According to r2SCAN meta-GGA, Sc5GeTe5 in C2/m has an electronic DOS in a window of about ±0.4 eV centered on the Fermi energy of 0.304 states/eV per atom.
At the r²SCAN+D3(BJ) level, a sheet of Pt2Se3Te in Pm (2 layers) (remark: doubtful) shows an electron affinity of 4.23 eV.
At the HSE06 hybrid DFT level, As substituting for Se in Ba2Ag2NiO2Se2 in I4/mmm (1 in 8) (remark: doubtful: it includes the strain energy of another functional's geometry) shows an energy of substitution of 2.02 eV.
According to MACE-MPA-0+D3(BJ) (machine-learned potential), Zn13Fe2S6Se9 in P1 (close pair) has an energy change ΔE on forming the pair from isolated defects of -0.025 eV.
At the AM05 level, the ZrInSb2 (010) surface in Amm2, No. 38 (7.9 Å thin film) shows an electronic DOS in a window of about ±0.2 eV centered on the Fermi energy of 0.434 states/eV per atom.
According to rVV10, a 2D slab of CuAsF5 in C2/c, No. 15 (1-layer slab) (remark: not the ground state) has a directional harmonic mean hole mass ⟨1/m_h*⟩⁻¹ of 1.588 m_0 and a maximum local spin moment of 0.724 μB.
At the DFT (PBEsol) level, the InAl3N2P2 (11-20) surface in P3m1, No. 156 (5.3 Å thin film) shows an E_vac − E_VBM of 5.20 eV.
At the r2SCAN meta-GGA level, the Ca2ZrO4 (010) surface in Pbam, No. 55 (9.8 Å thin film) shows a surface formation energy of 1.26 J/m2.
At the LAK level, the MgS2 (001) surface in Pa-3, No. 205 (9.1 Å thin film) shows an electron affinity of 2.85 eV.
According to r²SCAN+rVV10+SOC, Hf3TiIn2Al2 in I4mm has an electronic DOS in a window of about ±0.4 eV centered on the Fermi energy of 0.634 states/eV per atom and a ΔH_mix relative to Ti2InAl (P4/mmm) and Hf2InAl (P4/mmm) of 4.860 meV per atom.
At the DFT-LDA level, the MgScGa (001) surface in Pnma, No. 62 (12.4 Å thin film) shows a work function φ of 4.07 eV.
At the rev-vdW-DF2 level, NbRu3 in P6_3/mmc, No. 194 (remark: doubtful: it includes the strain energy of another functional's geometry) shows an enthalpy of formation of -0.12 eV atom⁻¹.